First-principles data

Calculations on Ni3C (space group R-3c) (at 300 K) with DFT (r2SCAN) yield a frequency at 50% cumulative lattice thermal conductivity of 98 1/cm and a frequency at 90% cumulative lattice thermal conductivity of 237 1/cm.